formula  symmetry  system  method  result
NiMnSe2(10-10) surface  P-3m1  9.4 Å film  r2SCAN+rVV10  E_vac − EF 5.4 eV
In5Pt(100) surface  P21/m  12.5 Å film  r²SCAN  ⟨dNN⟩ 2.806 Å; slab thickness between the outermost nuclei 12.01 Å; minimum interatomic distance 2.671 Å